Calculated properties

- Bi2Sb4Te9 (Cm, no. 8): MACE-MPA-0+D3(BJ) (machine-learned potential) bulk elastic modulus 38 GPa
- GeSiC (Imm2, no. 44), (010) slab, 6.8 Å slab: rVV10 (remark: doubtful: it includes the strain energy of another functional's geometry) surface formation energy 1.57 J m-2
- Pb2TiSnO6 (P4mm, no. 99), point defect In_Sn, 1 in every 4 substituted: DFT (PBE) ΔE_sub 1.17 eV
- HfZrO4 (hafnium zirconate) (P-4m2, no. 115), point defect V_O⁰ (next to 2 Zr), simulation box of 24 atoms: HSE06@PBE computed largest spacing between adjacent energy levels near the Fermi level 3.714 eV, computed energy of the lowest unoccupied state relative to the highest occupied state 2.066 eV
- Cs2SiF6 (cesium silicofluoride) (Fm-3m, no. 225), (110) slab, 9.4 Å slab: r²SCAN+rVV10 CBM depth below vacuum 0.86 eV
- Ti4TeS3 (P-6m2, no. 187), point defect C_i⁰, 32-atom simulation cell, with respect to the elemental phases: PET-OMat-S (machine-learned potential) formation enthalpy 2.22 eV
- RhCoAl2 (P4/mmm, no. 123), point defect Cu_Rh, 1 in every 8 substituted: DFT (PBE) (remark: doubtful) cell spin magnetic moment 0.991 μB
- InGaSc2N4 (P3m1, no. 156), point defect Sn_Ga, 1 in every 4 substituted: PET-OMAD-S (machine-learned potential) ΔE_sub 0.76 eV
- CuAu-ordered Ga2PAs (P-4m2, no. 115), point defect Sb_As, 1 in every 8 substituted: PBEsol+D3(BJ) computed largest spacing between adjacent energy levels near the Fermi level 0.953 eV, computed energy of the lowest unoccupied state relative to the highest occupied state 0.953 eV [measured: undoped GaP0.5As0.5 (alloy, F-43m): band gap 2.05 eV]
- In3PAsSb (Imm2), (100) surface, 6.5 Å film: LAK valence band maximum below the vacuum level 4.88 eV
- TiCoNiAl (P4mm, no. 99), (110) slab, 6.2 Å slab: DFT (PBE) electronic density of states near the Fermi level (within about 0.2 eV) 0.698 states/eV per atom
- Na2CaOF2 (P4/mmm, no. 123), point defect Li_Na, 1 in every 8 substituted: PET-OMAD-S (machine-learned potential) ΔE_sub -0.40 eV
- GaAl2PAs2 (P3m1, no. 156): PBEsol+D3(BJ) computed largest spacing between adjacent energy levels near the Fermi level 1.216 eV, computed energy of the lowest unoccupied state relative to the highest occupied state 1.216 eV
- Fe2CoNi (I-4m2, no. 119), (100) slab, 5.3 Å slab: DFT (PBE) total magnetic moment per atom 2.04 μB per atom
- GaS (gallium monosulfide), 2D sheet: DFT (r2SCAN) valence band maximum below the vacuum level 6.46 eV
- Ga2AlAsSb2 (P3m1, no. 156), (11-20) slab, 6.4 Å slab: hybrid DFT (HSE06) valence band maximum below the vacuum level 5.29 eV
- ScGaO3 (Pnma): DFT (PBEsol) computed bandgap 4.35 eV
- In3NPAs (P3m1, no. 156), point defect Te_As, 1 in every 9 substituted: r²SCAN+D3(BJ)-ATM electronic density of states near the Fermi level (within about 0.4 eV) 0.073 states/eV per atom
- Zr8S12Te3Se, 2D sheet: DFT (PBE) (remark: doubtful: it includes the strain energy of another functional's geometry) E_mix (reference: Zr2S3Se and Zr2S3Te sheets of the same type) 1.030 meV/atom
- RuIrSi2, thin film exposing the (110) face, t ≈ 15 Å, outermost Ru atoms replaced with Pd: DFT (PBEsol) electronic density of states near the Fermi level (within about 0.2 eV) 0.556 states/eV per atom
- SiHfO4 (P4/nbm), (100) surface, 10.1 Å film: DFT (r2SCAN) valence band maximum below the vacuum level 7.87 eV
- RhPt (R-3m, no. 166), point defect V_Pt⁰, 32-atom simulation cell, Pt-rich chemical potentials: SevenNet-l3i5 (machine-learned potential) formation enthalpy 0.73 eV
- SnGe2SeTe2 (P3m1, no. 156), point defect Sb_Ge (3-fold site), 1 in every 8 substituted: DFT (r2SCAN) (remark: doubtful) ΔE_sub 0.69 eV
- Ge2BiSbTe5 (Cm): hybrid DFT (HSE06) (remark: doubtful: the k-points may have missed a band edge, or a crossing of bands) computed minimum direct energy gap 0.512 eV